[PBEsol on HSE06 geometries] rock-salt magnesia, Ga–N complex (Ga_Mg–N_O), charge -1, spin 1/2, about C4v symmetry, nucleus: O with 5 Mg at 1.97 to 2.08 Å, 2.49 Å from the atom with the most spin (remark: this charge is never the stable one): isotropic ¹⁷O hyperfine coupling a = -130 MHz, axial ¹⁷O hyperfine coupling b (A∥ = a + 2b) = -11.6 MHz, quadrupole coupling eQVzz/h of ¹⁷O = 0.05 MHz, net spin on the atom (in its Voronoi cell) = 0.094 electrons
[PBEsol on HSE06 geometries] HfO2 (space group Pca21), Si on Hf's site next to interstitial H, charge 0, spin 1/2, about C1 symmetry, nucleus: O with 3 Hf at 2.06 to 2.13 Å, 2.78 Å from the atom with the most spin (remark: this charge is never the stable one; the electron may be partly the host's own): isotropic ¹⁷O hyperfine coupling a = -16.8 MHz, axial ¹⁷O hyperfine coupling b (A∥ = a + 2b) = -3.82 MHz, quadrupole coupling eQVzz/h of ¹⁷O = 1.35 MHz, net spin on the atom (in its Voronoi cell) = 0.035 electrons
[DFT-HSE06] HfSiO4 (space group I41/amd), La on Hf's site, charge 0, spin 1/2, about C1 symmetry, nucleus: O with 1 Si at 1.66 Å and 2 Hf at 2.18 to 2.29 Å, 2.25 Å from the atom with the most spin (remark: the defect's images may have set the spin's place): isotropic ¹⁷O hyperfine coupling a = -53.6 MHz, axial ¹⁷O hyperfine coupling b (A∥ = a + 2b) = -55.8 MHz, quadrupole coupling eQVzz/h of ¹⁷O = 4.07 MHz, field-gradient asymmetry η = 0.85, net spin on the atom (in its Voronoi cell) = 0.333 electrons, net s spin on the atom (in its PAW sphere) = 0.009 electrons
[r2SCAN on HSE06 geometries] alpha-quartz silicon dioxide, As–Hf complex (As_Si–Hf_Si), charge 0, spin 1/2, about C1 symmetry, nucleus: O with 1 Si at 1.63 Å, 1 As at 1.86 Å and 1 Hf at 2.84 Å, 1.86 Å from the atom with the most spin (remark: this charge is never the stable one; in a test radical the isotropic part was over 25% off the all-electron value): isotropic ¹⁷O hyperfine coupling a = -134 MHz, axial ¹⁷O hyperfine coupling b (A∥ = a + 2b) = -39.5 MHz
[PBEsol on HSE06 geometries] 4H-silicon carbide, O–S complex (O_C–S_C), 4H polytype, charge +1, spin 1/2, on the hexagonal site of C and the hexagonal site of C, about C1 symmetry, nucleus: O with 3 Si at 1.77 to 1.87 Å, part of the defect, 1.81 Å from the atom with the most spin (remark: probably depends on the cell's size; sensitive to the k-mesh): isotropic ¹⁷O hyperfine coupling a = -81.2 MHz, axial ¹⁷O hyperfine coupling b (A∥ = a + 2b) = -1.30 MHz, quadrupole coupling eQVzz/h of ¹⁷O = 6.14 MHz, net spin on the atom (in its Voronoi cell) = 0.024 electrons
[DD-PBE0 on HSE06 geometries] rutile (titania), Ta atom occupying a Ti lattice site, charge 0, spin 1/2, about C2v symmetry, nucleus: O with 3 Ti at 1.86 to 2.03 Å, 2.03 Å from the atom with the most spin, mean of 2 alike, the lower in isotropic coupling's size of 2 such (remark: the defect's images may have set the spin's place): isotropic ¹⁷O hyperfine coupling a = 5.33 MHz, axial ¹⁷O hyperfine coupling b (A∥ = a + 2b) = -2.42 MHz, net spin on the atom (in its Voronoi cell) = 0.012 electrons
[DFT-HSE06] monoclinic zirconium dioxide, Ge–Ta complex (Ge_Zr–Ta_Zr), charge 0, spin 1/2, about C1 symmetry, nucleus: O with 3 Zr at 2.10 to 2.22 Å, 2.42 Å from the atom with the most spin (remark: this charge is never the stable one): isotropic ¹⁷O hyperfine coupling a = -39.0 MHz, axial ¹⁷O hyperfine coupling b (A∥ = a + 2b) = -8.76 MHz, quadrupole coupling eQVzz/h of ¹⁷O = -0.88 MHz, field-gradient asymmetry η = 0.60, net spin on the atom (in its Voronoi cell) = 0.064 electrons, net s spin on the atom (in its PAW sphere) = 0.005 electrons
[DFT-HSE06] tetragonal STO (space group I4/mcm, #140), Mn atom occupying a Ti lattice site, charge -1, spin 2, about C1 symmetry, nucleus: O with 1 Ti at 1.88 Å, 1 Mn at 1.98 Å and 4 Sr at 2.67 to 2.83 Å, 1.98 Å from the atom with the most spin (remark: some of the distortion may be the host's own): isotropic ¹⁷O hyperfine coupling a = -2.45 MHz, axial ¹⁷O hyperfine coupling b (A∥ = a + 2b) = 0.49 MHz, quadrupole coupling eQVzz/h of ¹⁷O = -2.34 MHz, field-gradient asymmetry η = 0.09, net spin on the atom (in its Voronoi cell) = 0.020 electrons, net s spin on the atom (in its PAW sphere) = 0.001 electrons
[DD-PBE0 on HSE06 geometries] A-lanthana, Hf–vacancy complex (Hf_La–V_O), charge -2, spin 3/2, on the O site with 4 La at a mean 2.39 Å, about C3v symmetry, nucleus: O with 5 La at 2.42 to 2.80 Å, 5.28 Å from the atom with the most spin, mean of 3 alike (remark: the ground state is unsure): isotropic ¹⁷O hyperfine coupling a = 0.98 MHz, axial ¹⁷O hyperfine coupling b (A∥ = a + 2b) = 0.15 MHz, quadrupole coupling eQVzz/h of ¹⁷O = 1.07 MHz, net spin on the atom (in its Voronoi cell) = -0.004 electrons
[DD-PBE0 on HSE06 geometries] rutile germania (space group P4_2/mnm, #136), Zn atom occupying a Ge lattice site, charge +1, spin 3/2, about C2h symmetry, nucleus: O with 2 Ge at 1.86 Å and 1 Zn at 1.95 Å, 2.84 Å from the atom with the most spin, mean of 2 alike: isotropic ¹⁷O hyperfine coupling a = -12.9 MHz, axial ¹⁷O hyperfine coupling b (A∥ = a + 2b) = -7.67 MHz, quadrupole coupling eQVzz/h of ¹⁷O = 8.51 MHz, net spin on the atom (in its Voronoi cell) = 0.150 electrons
[r2SCAN on HSE06 geometries] zincite (zinc(II) oxide), Ag–Ga complex (Ag_Zn–Ga_Zn), charge +1, spin 1/2, about C1 symmetry, nucleus: O with 4 Zn at 1.97 to 2.02 Å, 3.04 Å from the atom with the most spin (remark: in a test radical the isotropic part was over 25% off the all-electron value): isotropic ¹⁷O hyperfine coupling a = -10.4 MHz, axial ¹⁷O hyperfine coupling b (A∥ = a + 2b) = -2.41 MHz
[r2SCAN on HSE06 geometries] cubic yttria (space group Ia-3, #206), Hf–vacancy complex (Hf_Y–V_O), charge 0, spin 1/2, on the Y site with 6 O at a mean 2.28 Å, about C1 symmetry, nucleus: O with 4 Y at 2.22 to 2.29 Å, 4.28 Å from the atom with the most spin (remark: in a test radical the isotropic part was over 25% off the all-electron value): isotropic ¹⁷O hyperfine coupling a = -14.9 MHz, axial ¹⁷O hyperfine coupling b (A∥ = a + 2b) = -3.16 MHz